Within HSE06 on r2SCAN geometries, a Ga atom (bonded to 4 O at 1.81 to 1.86 Å) in amorphous InGaZnO4 with a low mass density of 5.24 g cm⁻³ (quenched structure 7, no defects) (remark: such values missed their lab check; a learned potential made the glass) is found to have a NQCC C_Q for Ga-71 of 11.9 MHz.